Simulation summary

DFT (PBEsol) run on Au4In3Sn3 (P3m1, No. 156) finished: mean density of states in a window of roughly ±0.4 eV centred on EF = 0.332 states/eV per atom
r2SCAN meta-GGA run on ZrTi3Co4Ni4Zn4 (I222, No. 23) finished: mean density of states in a window of roughly ±0.4 eV centred on EF = 0.588 states/eV per atom